DFT results

At the r2SCAN+rVV10 level, a Si atom (bonded to 4 F, and to Ni of the surface) of intact adsorbed SiF4 on bare NiAl(110) surface (1.08 nm⁻² coverage) (remark: partly dissociated, with a bond stretched by over 18%) shows a shortest Si–F bond of 1.59 Å, a length of the longest silicon–fluorine bond of 1.93 Å, a bond length between adsorbate Si and surface Ni of 2.20 Å and a Δz above the uppermost heavy atom of the adsorbate-free surface of 2.0 Å.

At the ωB97X-D3(BJ) level, gaseous GeH3(CF3)⁺ (doublet, cation of: (trifluoromethyl)germane) shows a centre-to-ligand Ge–H distance of 1.518 Å, a distance between Ge and C of 2.458 Å, an angle between the Ge–C and Ge–H bonds of 95 deg and a θ(H–Ge–H) of 119 deg.

At the rev-vdW-DF2 on r2SCAN+rVV10 geometries level, the reaction Si-O + HF → Si-F + H-O of one molecule with one Si-O bond in organosilicate glass (SiCOH) with CH2 as a quarter of its bridges (modelled as Si32C16O48H32) (at one 1.62 Å bond picked as typical, with the attacked Si bonded to 4 O, and the leaving O to 2 Si at an angle of 144° to the bond) (remark: the same calculation in r2SCAN+rVV10 missed its lab check on reaction energies; the glass is a bond-switching model) shows a net reaction energy E_rxn (reference: molecule in vacuum and empty glass matrix, negative values favorable) of 0.30 eV.

At the LAK on r2SCAN geometries level, an O atom (bonded to 2 In and 1 Ga; 3.44 Å from the defect) at an O vacancy (charge 0; the missing O was bonded to 1 In and 2 Ga; nearest metals Ga at 1.7 Å, In at 1.9 Å, Ga at 2.4 Å, In at 3.3 Å and Ga at 3.4 Å) in amorphous InGaZnO4 (cooled at 3 K/ps) (remark: such values missed their lab check; a learned potential made the glass; the sign means little, as η is near 1) shows a ¹⁷O QCC (C_Q) of -3.83 MHz.

At the PBE0-D3(BJ)//ωB97X-D3(BJ) level, the gas-phase dissociative ionization e⁻ + AsH(NHMe)2 → AsH(NHMe)⁺ + NHMe + 2 e⁻ (remark: not checked against measurements) shows a thermochemical threshold Eth(0 K) of 9.56 eV.

At the r2SCAN level, an O atom (bonded to 2 Ga and 1 Zn; 3.65 Å from the defect) at interstitial H (charge -1; as H on metal; nearest metals Ga at 1.5 Å, Zn at 2.6 Å, Ga at 3.0 Å, Ga at 3.0 Å and Ga at 3.1 Å) in amorphous oxide with a metal composition of In:Ga:Zn = 1:3:2 (remark: not checked against measurements; a learned potential made the glass; usually not the lowest form at this charge; without the cell's charged background, about 0.2 eV higher per unit of positive charge; with the core hole its sign may differ) shows an O 1s BE shift (initial state only) vs. mean O BE of the defect-free film of -0.47 eV and an initial-state chemical shift of the O 1s XPS binding energy from the same atom's defect-free value of 0.04 eV.

According to r2SCAN, an O atom (of a hydroxyl; neighbours Zn at 1.96 Å (which has 3 O), In at 2.08 Å (6 O); H at 0.970 Å; 0.97 Å from the defect) at an O vacancy holding two H (charge +2; as one H on metal and a hydroxyl; the missing O was bonded to 3 In and 1 Zn; nearest metals In at 2.0 Å, Zn at 2.1 Å, In at 2.3 Å, In at 2.7 Å and Ga at 3.1 Å) in amorphous In-Ga-Zn oxide (In:Ga:Zn = 4:2:3) (remark: not checked against measurements; a learned potential made the glass; without the cell's charged background, about 0.2 eV higher per unit of positive charge; with the core hole its sign may differ) has an O 1s BE shift (initial state only) vs. mean O BE of the defect-free film of 0.50 eV and an initial-state chemical shift of the O 1s XPS binding energy from the same atom's defect-free value of 1.45 eV.

According to PBE0-D3(BJ)/SMD//B3LYP-D4, the Ge wet-etch step modeled by Ge-Ge cleavage of the GeH(OH)₂-GeH₃ cluster with F⁻(aq) (with 3 extra explicit water molecules and 1 M etchant, via an associative route) (remark: this method missed its lab check; ωB97M-V's barriers for Ge and SiGe are far above those from measured etch rates) has a Gibbs energy of activation at 25 °C taken as the largest increase from the reactants or any preceding minimum of 116.6 kJ mol⁻¹ and a per-bond log10 TST rate (rate in s⁻¹) for 1 M etchant at T = 25 °C of -7.6.

At the PBEsol level, Lu-substituted polar orthorhombic Hf₀.₅Zr₀.₅O₂ with Lu on 12.5% of cation sites and 3.12% of the O sites vacant to compensate it (zero stress, single Hf₁₄Zr₁₄Lu₄O₆₂ SQS, single domain, axis 1 ∥ long axis, axis 3 ∥ P (fluorite reference)) (remark: not checked against measurements; functionals disagree widely) shows a d33 piezoelectric coefficient of -1.1 pm/V and a substrate-clamped piezoelectric response d33,f along c of -1.33 pm/V.

According to r2SCAN+rVV10//rev-vdW-DF2, CHCHC adsorbed on Hf/N-terminated HfN(100) (remark: the same calculation in rev-vdW-DF2 missed its lab check; the program warned about an electronic state) has a ΔE_form (ref. CH₄(g) and H₂(g)) of 4.42 eV.

At the PBEsol level, interstitial V in VSi2 (space group P6222) (remark: the same calculation in r2SCAN missed its lab check on diffusion in compounds; a lower path may exist) shows an Em in the basal plane of 1.32 eV, an Ea for diffusion in the a–b plane, formation energy included, stoichiometric material at 300 °C of 6.91 eV and an Em (⊥ c) from the lowest metastable minimum on the path of 0.90 eV.

At the r2SCAN-D4//PBE0-D3(BJ) level, the gas-phase reaction SiI3N(C(CH3)(NCH(CH3)2))(CH(CH3)2) → SiI3N(C(CH3)(NCH(CH3)2))(CHCH3) + CH3 (remark: not checked against measurements) shows a reaction enthalpy ΔrH at T = 298 K of 281.0 kJ mol⁻¹.